Calculated properties

| crystal | system | method | remark | result |
|---|---|---|---|---|
| the reaction CH3C(C)C(CH2)(CH3)O* → CH3C(C)C(CH)(CH3)O* + H* on Ru(0001) | - | harmonic transition-state theory on optB88-vdW//rev-vdW-DF2 | the same calculation in rev-vdW-DF2 missed its lab check on barriers | log10 k_f(200 °C) in s⁻¹ 7.5; log10 k_f(300 °C) in s⁻¹ 8.5; log10 k_f(400 °C) in s⁻¹ 9.2; lg(k_rev/s⁻¹) at 300 °C, site-normalised, unit coverages 7.2 |
| dissociation of adsorbed CHOH into adsorbed COH and H on Mo(321) | - | harmonic transition-state theory on rev-vdW-DF2 | this method missed its lab check on barriers | log10 k_f(200 °C) in s⁻¹ 10.9; log10 k_f(300 °C) in s⁻¹ 11.3; log10 k_f(400 °C) in s⁻¹ 11.6; lg(k_rev/s⁻¹) at 300 °C, site-normalised, unit coverages 3.8 |
| C₂H₆* → 2 CH₃* on Ir(111) | - | harmonic transition-state theory on r2SCAN+rVV10//rev-vdW-DF2 | the same calculation in rev-vdW-DF2 missed its lab check on barriers; only an estimate, as no saddle converged | log10 k_f(200 °C) in s⁻¹ -6.9; log10 k_f(300 °C) in s⁻¹ -3.9; log10 k_f(400 °C) in s⁻¹ -1.8; lg(k_rev/s⁻¹) at 300 °C, site-normalised, unit coverages -4.9; log10 of the fraction of gas-phase collisions with the surface that lead to reaction at 300 °C -15.0 |
| splitting of surface-bound NH₃ into surface-bound NH₂ and H on the rhodium (111) surface already carrying 1.9 cyclopentadienyl ligands per square nanometer | cell cross-section 1.57 nm^2 | harmonic transition-state theory on rev-vdW-DF2 | this method missed its lab check on clean surfaces' barriers | log10 k_f(200 °C) in s⁻¹ 1.8; log10 k_f(300 °C) in s⁻¹ 3.7; log10 k_f(400 °C) in s⁻¹ 5.1; lg(k_rev/s⁻¹) at 300 °C, site-normalised, unit coverages 4.2; common logarithm of the reaction probability per surface collision from the gas phase at 300 °C, layer blocking not included -4.5 |